Computed values

With DFT-r2SCAN, we obtain for an O vacancy near the interface of SiO2 on the ±c polar faces of 4H-SiC (0.9 Å into the amorphous SiO2 from interface 1, the Si face, (0001), of 4H-SiC against SiO2, total charge +1, reaction: Si-H-Si → Si-Si + H on a nearby anion) (remark: one path at one site in one model; not checked against measurements) an activation energy of the forward reaction of 2.41 eV.
With RPBE on rescaled r2SCAN geometries, we obtain for C trapped at a vacancy of Al in PtAl2 (Fm-3m) (C next to 4 Al and 1 Pt, host Pt displaced off the lattice sites) (remark: not checked against measurements; a lower, broken-up form of the interstitial isn't counted) a binding energy of interstitial carbon to the vacancy excluding ZPE (positive for attraction) of 0.89 eV and a vacancy trap binding energy for the carbon interstitial (attraction positive, r2SCAN ZPVE included) of 0.90 eV.
With RPBE//r2SCAN+rVV10, we obtain for the reaction O-H* + SiMe3(NEt2) → O-SiMe3* + HNEt2 (first ligand exchange) on OH-terminated amorphous SiO2 (4.1 OH/nm²) (periodic surface cell, 1.45 nm²) (remark: not checked against measurements; one patch of a glass that a learned potential made; the reference surface relaxed to a lower form) a ΔE_ads before reaction (negative if bound) of 0.11 eV, a net reaction energy including product desorption, from separated reactants to separated products of -0.86 eV, an energy of reaction from isolated reactants to isolated products, at the best site identified of -0.72 eV, a reaction energy to the adsorbed product state, referenced to the separated reactants, before desorption of -0.34 eV and a desorption energy of the gaseous product of -0.52 eV.
Calculations on a surface Mo atom (bonded to 10 Mo, and to C of the adsorbate; 0.1 Å above the adsorbate-free surface's top heavy atom; one of 2 alike) beside intact adsorbed 3-hexyne on clean Mo(110) surface (adsorbed at an areal density of 0.89/nm²) with RPBE ΔSCF on r2SCAN+rVV10 geometries (remark: its lab check passed, but had no case like this) yield a binding energy of the Mo 3d5/2 photoemission line (zero at the Fermi level, calibrated using one measured line) of 227.84 eV and a Mo 3d5/2 core-level shift with respect to the substrate line of -0.06 eV.
Calculations on the reaction Al* + F* + SiH4(g) → AlH* + SiH3F(g) at a top Al atom (originally bonded to 4 F and 2 O) on glassy AlOF (reconstructed surface, 1.39 nm² cell) with ωB97M-V//r2SCAN+rVV10 (remark: not checked against measurements; one site of one small amorphous model) yield an energy of reaction for ligand uptake of 0.78 eV.
With ωB97X-D3(BJ), we obtain for gaseous Sb(SiMe3)3⁻ (doublet, anion of: tris(trimethylsilyl)antimony) (remark: the ion is at best metastable) a net atomic charge of antimony in the Hirshfeld scheme of -0.26 e, a least positive Hirshfeld charge on one trimethylsilyl ligand of -0.38 e, a most positive Hirshfeld charge on one trimethylsilyl ligand of -0.18 e, a Hirshfeld spin population on the Sb atom of 0.32, a lowest Hirshfeld spin population on one trimethylsilyl ligand of 0.06 and a highest Hirshfeld spin population on one trimethylsilyl ligand of 0.56.
Calculations on near-interface O vacancy in Al2O3/GaN(0001) (depth 0.8 Å in the amorphous Al2O3 from interface 1 (Ga-polar (0001) GaN/a-Al2O3), site with 2 Al and 1 Ga neighbours) with DFT-HSE06 (remark: one site in one model) yield a net spin magnetic moment in charge state +2 of 0.00 μB and a d(Al–Al), shortest across the vacancy in the +2 charge state of 2.94 Å.
Calculations on a free-standing 0.43 nm thick (0001) film of Ru (No. 194) (number of atomic layers N = 2) with RPBE on rescaled r2SCAN geometries yield an electronic density of states at the Fermi energy, N(EF) of 1.16 states/(eV atom).
With r2SCAN+rVV10, we obtain for Sr-doped antipolar orthorhombic Pbca HfO2 with 3.12% Sr on the cation sites and 1.56% charge-compensating O vacancies on the O sites (in-plane lattice fixed to the polar phase's (111) plane at -1% biaxial strain, most stable orientation of this phase, one Hf31SrO63 special quasirandom structure) (remark: not checked against measurements) a shortest axis of the pseudocubic unit cell of 4.989 Å, a length of the middle pseudocubic axis of 5.056 Å and a longest pseudocubic lattice parameter of 5.218 Å.
Calculations on polar orthorhombic (Pca21) HfO2 with Ca on 6.25% of the cation sites and Mo on 6.25% of the cation sites (unstressed, a single quasi-random Hf28Ca2Mo2O64 supercell, uniform P reversal in which polar and spacer layers trade places) with r2SCAN+rVV10 (remark: not checked against measurements; another path to the same state is lower) yield an energy barrier for polarization reversal of 63.6 meV per formula unit.
Calculations on the gas-phase reaction TiCpCl3 → TiCl3 + Cp with r2SCAN+rVV10//PBE0-D3(BJ) (remark: not checked against measurements) yield a 298 K enthalpy of reaction of 322.1 kJ/mol.
With DFT-PBEsol, we obtain for a free-standing 0.49 nm thick (11-20) film of Co (No. 194) (number of atomic layers N = 4) (remark: this method missed its lab check on elements' work functions) a work function of 4.58 eV.